DFT results

Task: estimate the PBE result for a 2D sheet of TiVS₄ (at the lattice parameters of HfVS₄).
Answer: electron work function 5.9 eV

Task: estimate the PBEsol+SOC result for a sheet of HgSiCSe (remark: doubtful).
Answer: electron work function 4.2 eV

Task: estimate the rev-vdW-DF2 result for a 2D sheet of TiSnSe₂Te₂ (remark: doubtful).
Answer: electron work function 5.2 eV

Q: What does PBE give for a 2D sheet of ordered Hf₀.₅Zr₀.₅SeTe₀.₇₅S₀.₂₅ (uniaxial ε = -1% along the shortest lattice translation) (remark: doubtful)?
A: The electron work function is 4.9 eV.

Q: What does PBEsol give for a 2D sheet of titanium(III) oxybromide (TiOBr)?
A: The electron work function is 4.8 eV.

Q: What does PBE give for a 2D sheet of carbon (C)?
A: The electron work function is 4.3 eV.

Task: estimate the PBEsol result for a sheet of SnSTe (remark: doubtful).
Answer: electron work function 5.2 eV

Q: What does PBE give for a sheet of HfZrSe2Te2 (+3% biaxial strain in its plane)?
A: The electron work function is 4.8 eV.